DFT results

Crystal; Case; Theory; Remark; Result
Al3O3N (amorphous); reaction Al-N + HCl → Al-Cl + H-N of one molecule with one Al-N bond, reaction at Al having 2 Al–O and 2 Al–N bonds, cleaving a representative 1.89 Å bond to N that is 4-fold coordinated by Al at 95°, 105° and 127° to the cleaved bond; PBE0-D3(BJ) on r2SCAN+rVV10 geometries; "a learned potential made the glass; the molecule falls apart with no barrier"; calculated cell bandgap at the Γ point after the reaction 5.58 eV
amorphous Zr2Al2O7; reaction Al-O + HCl → Al-Cl + H-O of one molecule with one Al-O bond, at one 2.08 Å bond picked as typical, with the attacked Al bonded to 5 O, and the leaving O to 2 Al and 2 Zr at angles of 91°, 94° and 109° to the bond; PBE0-D3(BJ) on r2SCAN+rVV10 geometries; a learned potential made the glass; calculated E_g(Γ) before the molecule arrives 6.20 eV
Nb2O5 (amorphous); reaction Nb-O + NH3 → Nb-NH2 + H-O of one molecule with one Nb-O bond, for one representative 2 Å Nb–O bond, attacked Nb coordinated by 6 O, leaving O by 2 Nb, Nb–O–Nb angle 148°; PBE0-D3(BJ) on r2SCAN+rVV10 geometries; "a learned potential made the glass; the attacked bond doesn't fully break"; "calculated electronic gap of the cell at k = 0 in the transition state (TS) 4.89 eV; calculated cell bandgap at the Γ point after the reaction 4.80 eV"
SiBCN glass (H atomic fraction 8%, model stoichiometry Si28B24N54C8H10); reaction Si-C + CH3OH → Si-OCH3 + H-C of one molecule with one Si-C bond, one representative site, d(Si–C) = 1.9 Å, attacked Si bound to 3 N + 1 C, leaving C to 2 B + 2 Si, ∠Si–C–X = 99°, 107°, 119°; PBE0-D3(BJ) on r2SCAN+rVV10 geometries; "the glass is a bond-switching model; this glass's gap and easiest reactions may be those of defects; the highest of 2 saddles"; calculated electronic gap of the cell at k = 0 in the transition state (TS) 4.04 eV
TiO2 (amorphous); reaction Ti-O + CH3OH → Ti-OCH3 + H-O of one molecule with one Ti-O bond, one bond chosen as representative, 1.96 Å long, coordination 6 O at the attacked Ti and 3 Ti at the leaving O, angles to the bond at that O 99° and 102°; r2SCAN+rVV10; a learned potential made the glass; "calculated E_g(Γ) before the molecule arrives 3.00 eV; calculated Γ-point band gap of the supercell in the pre-reaction complex 3.02 eV"
amorphous SiO2 with one OH group per six Si atoms (Si36O75H6 model); reaction Si-O + HBr → Si-Br + H-O of one molecule with one Si-O bond, single reaction site picked for a low TS: breaking bond 1.64 Å, first shell of attacked Si 4 O, first shell of leaving O 2 Si, angle at leaving atom 125°; PBE0-D3(BJ) on r2SCAN+rVV10 geometries; "the glass is a bond-switching model; the highest of 2 saddles; a higher saddle may lie on the way"; calculated electronic gap of the cell at k = 0 in the transition state (TS) 6.79 eV
borophosphosilicate glass with three B and two P to 14 Si (modelled as Si28B6P4O75); reaction Si-O + HBr → Si-Br + H-O of one molecule with one Si-O bond, at one 1.62 Å bond picked for a low transition state, with the attacked Si bonded to 4 O, and the leaving O to 1 B and 1 Si at an angle of 123° to the bond; PBE0-D3(BJ) on r2SCAN+rVV10 geometries; "the glass is a bond-switching model; a higher saddle may lie on the way"; calculated electronic gap of the cell at k = 0 in the transition state (TS) 7.11 eV
LaAlO3 (amorphous); reaction Al-O + HF → Al-F + H-O of one molecule with one Al-O bond, at one typical 1.79 Å bond of the attacked AlO4 unit, leaving O shared by 2 Al and 1 La, its other bonds at 93° and 126° to this one; PBE0-D3(BJ) on r2SCAN+rVV10 geometries; "a learned potential made the glass; the molecule falls apart with no barrier; the attacked bond doesn't fully break"; calculated cell bandgap at the Γ point after the reaction 5.99 eV
amorphous GeO2; reaction Ge-O + HCl → Ge-Cl + H-O of one molecule with one Ge-O bond, at one 1.74 Å bond picked as typical, with the attacked Ge bonded to 4 O, and the leaving O to 2 Ge at an angle of 127° to the bond; r2SCAN+rVV10; "a learned potential made the glass; the attacked bond doesn't fully break; a higher saddle may lie on the way"; calculated electronic gap of the cell at k = 0 in the transition state (TS) 3.19 eV
borosilicate glass with four B to 15 Si (modelled as Si30B8O72); reaction B-O + HCl → B-Cl + H-O of one molecule with one B-O bond, at one 1.36 Å bond picked as typical, with the attacked B bonded to 3 O, and the leaving O to 1 B and 1 Si at an angle of 143° to the bond; PBE0-D3(BJ) on r2SCAN+rVV10 geometries; "the glass is a bond-switching model; the highest of 2 saddles"; calculated electronic gap of the cell at k = 0 in the transition state (TS) 7.02 eV
In2O3 (amorphous); reaction In-O + HBr → In-Br + H-O of one molecule with one In-O bond, single representative site, r(In–O) = 2.23 Å, 6 O on the attacked In, 4 In on the leaving O, angles to the bond 101°/103°/114°; PBE0-D3(BJ) on r2SCAN+rVV10 geometries; "a learned potential made the glass; the molecule falls apart with no barrier; the attacked bond doesn't fully break; the gap nearly closes, so one determinant may be unreliable"; calculated cell bandgap at the Γ point after the reaction 2.06 eV
Si52N56H16 supercell representing Si-rich amorphous SiN:H with 13 at% H; reaction Si-Si + HCl → Si-Cl + H-Si of one molecule with one Si-Si bond, attack on Si bonded to 3 N and 1 Si at one representative 2.44 Å bond, displacing Si bonded to 3 N and 1 Si at 90°, 114° and 119° to the breaking bond; PBE0-D3(BJ) on r2SCAN+rVV10 geometries; the glass is a bond-switching model; "calculated E_g(Γ) before the molecule arrives 3.99 eV; calculated Γ-point band gap of the supercell in the pre-reaction complex 3.96 eV; calculated electronic gap of the cell at k = 0 in the transition state (TS) 3.94 eV; calculated cell bandgap at the Γ point after the reaction 4.01 eV"
HfSiO4 (amorphous); reaction Si-O + NH3 → Si-NH2 + H-O of one molecule with one Si-O bond, single reaction site chosen for low E_product, 1.59 Å bond, first shell of attacked Si: 4 O, of leaving O: 1 Si and 1 Hf, θ(Si–O–Hf) = 103°; PBE0-D3(BJ) on r2SCAN+rVV10 geometries; a learned potential made the glass; "calculated E_g(Γ) before the molecule arrives 6.71 eV; calculated Γ-point band gap of the supercell in the pre-reaction complex 6.51 eV; calculated cell bandgap at the Γ point after the reaction 6.68 eV"